The (10-10) surface of MgCu5 in R32 (7.8 Å film) was studied in BEEF-vdW (remark: doubtful: it includes the strain energy of another functional's geometry), where its surface energy per unit area equals 1.3 J/m2.

Within r2SCAN+SOC, the (11-20) surface of KCuTe in P-6m2 (15.4 Å film) (remark: doubtful: it includes the strain energy of another functional's geometry) is found to have a surface energy per unit area of 0.4 J/m2.